First-principles data

crystal & space group & functional & site moments (Pu) [μB] \\
\hline
Cs3LaPu2S6 & C2/m & r²SCAN+rVV10 & 4.75 \\